DFT results

Formula	Symmetry	Theory	ε_s
SrSeO3	Pnma	r2SCAN	11.1
tetragonal RbK₂Mn₂F₇	I4/mmm	r2SCAN+U and HSE06	9.5
rhombohedral ZnRhF₆	R3̄	PBEsol+U	7.0
InSbO4	P21/c	r2SCAN	11.8
orthorhombic CaSn₂O₄	Imma	r2SCAN	14.6
orthorhombic LiNd₂HO₃	Immm	r2SCAN	24.5
MgBeSe2	Cm	r2SCAN	7.7
orthorhombic Sr₂BiVO₆	Cmc2₁	r2SCAN	11.6